Calculations on tetragonal Bi2 Pd9 V1 [P4/mmm, #123] with r2SCAN yield a V-site μ_spin magnitude (incl. SOC) of 1.89 Bohr magnetons.